With HISS+SOC, we obtain for KInIBr2 (space group P1) a mixing enthalpy with respect to R3 KInI3 and R3 KInBr3 of 5.292 meV atom⁻¹.